BLYP predicts that EuIG (europium iron garnet) has a Eu spin moment of 6.17 μB and a Fe spin moment of 3.50 μB.